Simulation summary

Crystal  Space group  Method  Result
InO₃P  P4̄3m  PBE  formation energy -1.69 eV/atom
LaSb₂Sc  R3̄m  r²SCAN  volume 30.1 Å³/atom
Be₂LiScSi₂  P3̄m1  r²SCAN  magnetic moment 0.00 μB/atom
Ba₂H₄Pd  Pnma  r2SCANh  formation energy -0.67 eV/atom
double perovskite Cs2AgInF6  Fm-3m  HSE06  theoretical least direct gap 4.30 eV; density 5.21 g/cm³; energy above competing phases -35 meV/atom
lithium hydrogen sulfate  P1  r2SCAN+rVV10  theoretical excess of a free layer's least direct gap over its band gap 0.38 eV; depth of a free layer's highest filled level below the vacuum's 8.12 eV; step in the vacuum level across a free layer 0.75 eV; theoretical excess of a free layer's band gap over the crystal's 0.26 eV; net moment of a free layer 0 μB per nm²
K₂P₂Pt  Cmcm  PBE  density 4.36 g/cm³; energy above competing phases 210 meV/atom; cohesive energy 3.19 eV/atom; states at Fermi level 0.68 per eV per atom
In₂Li₂S₅Zn  P1̄  HSE06  theoretical band gap 1.79 eV
half-Heusler RhScTe  -  PBE  density 7.28 g/cm³; energy above competing phases -116 meV/atom; cohesive energy 5.15 eV/atom
Cs₂F₅HV₂  Ama2  r2SCAN+U  volume 16.5 Å³/atom
BaGeIn₂S₆  P1  r2SCAN+rVV10  magnetic moment 0.00 μB/atom
KOsO2F2  P4/mbm  r2SCAN+rVV10  magnetic moment 0.00 μB/atom